Computed values

| Crystal | System | Functional | Remark | Arrhenius activation energy for molecular desorption (250 °C) [eV] | log10(k_des/s⁻¹) for molecular desorption at 150 °C | log10(k_des/s⁻¹) for molecular desorption at 250 °C | log10(k_des/s⁻¹) for molecular desorption at 350 °C |
|---|---|---|---|---|---|---|---|
| amorphous HfO2 with 6.7 OH/nm² | bis(cyclopentadienyl)dimethylhafnium adsorbed on a full inhibitor layer of acetylacetone (enol) (bound by Hacac + OH* → C5H7O2* + H2O; 3.3 per nm²), less one molecule per cell,, simulation cell cross-section 1.19 nm² | transition-state theory on optB88-vdW//r2SCAN+rVV10 | not checked against measurements; one patch of a glass that a learned potential made; with estimated vibrations | 0.69 | 9.6 | 11.2 | 12.2 |
| amorphous SiO2 with 4.1 OH/nm² | HfCl4 adsorbed on a full inhibitor layer of bis(dimethylamino)dimethylsilane (bound by SiMe2(NMe2)2 + H* → SiC4H12N* + C2H7N; 2.1 per nm²), simulation cell cross-section 1.45 nm² | transition-state theory on HSE06-D3(BJ)//r2SCAN+rVV10 | not checked against measurements; one patch of a glass that a learned potential made; the slab has a lower form; with estimated vibrations | 1.07 | 5.2 | 7.7 | 9.3 |